* Na2PbTcF8 [P2/m]: r2SCAN meta-GGA magnetic moment 0.00 Bohr magnetons per atom
* BaIrB [P4/nmm, No. 129]: r2SCAN+rVV10 magnetic moment 0.00 Bohr magnetons per atom
* Y12MgCo6 [Im-3, No. 204]: r2SCAN meta-GGA magnetic moment 0.00 Bohr magnetons per atom
* Cs2Ca2NpS6 [C2/m, No. 12]: r2SCAN+rVV10 magnetic moment 0.00 Bohr magnetons per atom
* C28H16Cu2F8N2O10 [P-1, No. 2]: r2SCAN+rVV10 magnetic moment 0.02 Bohr magnetons per atom
* Ba2Cu [C2/m, No. 12]: r2SCAN meta-GGA magnetic moment 0.06 Bohr magnetons per atom
* In2PaCl6 [P21/c]: r2SCAN+rVV10 magnetic moment 0.00 Bohr magnetons per atom
* YCo3Al2 [P6/mmm, No. 191]: r2SCAN meta-GGA magnetic moment 0.00 Bohr magnetons per atom
* KMgNiAtO6 [P312, No. 149]: r2SCAN+U magnetic moment 0.00 Bohr magnetons per atom
* Ac3PN5 [I4/mcm, No. 140]: r2SCAN meta-GGA magnetic moment 0.11 Bohr magnetons per atom
* Mn3TeO8 [Cmc21, No. 36]: r2SCAN+U magnetic moment 0.00 Bohr magnetons per atom
* RbCr3S5 [C2/m, No. 12]: r2SCAN meta-GGA magnetic moment 0.00 Bohr magnetons per atom
* MgNiMnO(PO4)2 [Pnma, No. 62]: r2SCAN+U magnetic moment 0.07 Bohr magnetons per atom
* SrMoCoP2 [I-4m2]: r2SCAN meta-GGA magnetic moment 0.00 Bohr magnetons per atom
* PdV3S6 [P-1, No. 2]: r2SCAN meta-GGA magnetic moment 0.00 Bohr magnetons per atom
* NaSrFe2Cl8 [C2/m, No. 12]: r2SCAN+U+rVV10 magnetic moment 0.75 Bohr magnetons per atom
* Ac2MnNpO8 [P-1]: r2SCAN meta-GGA magnetic moment 0.00 Bohr magnetons per atom
* Zr2Ti5NbCo2 [P4/mbm]: r2SCAN meta-GGA magnetic moment 0.00 Bohr magnetons per atom
* La2FeCuC [P4/mmm, No. 123]: r2SCAN meta-GGA magnetic moment 0.00 Bohr magnetons per atom
* V3WCr [C2/m]: r2SCAN meta-GGA magnetic moment 0.00 Bohr magnetons per atom
* C12H34Gd2N2O26P4 [P-1]: r2SCAN+rVV10 magnetic moment 0.09 Bohr magnetons per atom
* MnCu6Ga2 [C2/m, No. 12]: r2SCAN meta-GGA magnetic moment 0.00 Bohr magnetons per atom
* Co3W(PO4)6 [P1, No. 1]: r2SCAN+U magnetic moment 0.21 Bohr magnetons per atom
* YIn3Np2Te6 [C2/m, No. 12]: r2SCAN+rVV10 magnetic moment 0.00 Bohr magnetons per atom
* BaLa2Rh [R-3m, No. 166]: r2SCAN meta-GGA magnetic moment 0.00 Bohr magnetons per atom
* MgCoSn [P4/nmm, No. 129]: r2SCAN meta-GGA magnetic moment 0.00 Bohr magnetons per atom
* NaUS3 [P21/m, No. 11]: r2SCAN+rVV10 magnetic moment 0.00 Bohr magnetons per atom
* C8H8CuN2O6 [P21/c, No. 14]: r2SCAN+rVV10 magnetic moment 0.04 Bohr magnetons per atom
* Cs2UI4F2 [C2/m, No. 12]: r2SCAN+U magnetic moment 0.22 Bohr magnetons per atom
* CuAmOS [P4/nmm]: r2SCAN meta-GGA magnetic moment 1.50 Bohr magnetons per atom
* Sc3ZrZn8 [P3m1]: r2SCAN meta-GGA magnetic moment 0.19 Bohr magnetons per atom
* Ti3NbCo2 [P4/mmm, No. 123]: r2SCAN meta-GGA magnetic moment 0.29 Bohr magnetons per atom